{"formula": "PbTlMg10", "sg": "C2, #5", "xc": "r2SCAN", "mean distance from the Pb site to its 12 nearest neighbours [Å]": 3.206}